{"formula": "Cu-Zn-Ga compound CuZnGa2", "sg": "Cmcm", "xc": "r²SCAN", "average volume per atom [Å³ per atom]": 15.3}
{"formula": "Li3VSSe3", "sg": "R3m", "xc": "GGA-PBEsol", "computed VBM–CBM gap [eV]": 1.52}